Calculated properties

With HSE06 ΔSCF on r2SCAN+rVV10 geometries, we obtain for an O atom (in a molecule with no bond to the surface; bonded to C; one of 6 alike) of intact adsorbed W(CO)6 on a-SiO$_{2}$ with OH coverage of 4.1 nm⁻² (surface coverage 0.69 nm⁻²) (remark: its lab check passed, but had no case like this; one small patch, and a learned potential made the glass; the surface is metastable, as it has a lower form) a core-level O 1s binding energy (from the vacuum level of the adsorbate-free surface, calibrated to one measured line) of 539.12 eV and a core-level O 1s binding-energy shift (relative to the substrate's own line) of 0.95 eV.